Calculations on Ru9Rh [P-6m2] (-1% biaxial strain in the (0001) plane) with r2SCAN yield a density of states within about 0.2 eV of the Fermi level of 0.804 states/eV per atom, an energy relative to the unstrained cell of 5.818 meV/atom and a mean in-plane stress, positive in tension of -7.273 GPa.
With LDA, we obtain for NaRb3H4 [Pmmm] (-0.5% uniaxial strain along [010]) an electron effective mass of 0.44 electron masses.
With PBEsol, we obtain for SiGe [Cm] a shortest distance from Si to another atom of 2.350 Å.
Calculations on Ti3HfCN3 [R3m] with PET-MAD-S 1.6 (machine-learned potential) yield an elastic constant C44 of 184.1 GPa.
Calculations on Ge₂Sc₂Te₅ [R3m] with LDA yield a formation energy of -0.72 eV per atom.
With PW91, we obtain for HfTi₃O₈ [Cm] (biaxially strained by -1.5% in the (100) plane, cell otherwise fixed) an energy relative to the unstrained cell of 7.288 meV/atom and a mean in-plane stress, positive in tension of -6.295 GPa.
With PET-MAD-S 1.6 (machine-learned potential), we obtain for NiAs-type AuSn (ε_[112̄0] = -2%, uniaxial) a lowest optical phonon at the zone centre (negative if imaginary) of 43.02 cm⁻¹.
Calculations on a 2D sheet of HfZrSe₂Te₂ (biaxially strained in plane by +2.4%) with PBE yield an energy relative to the unstrained cell of 8.531 meV/atom and a mean in-plane stress, positive in tension of 1.290 N/m.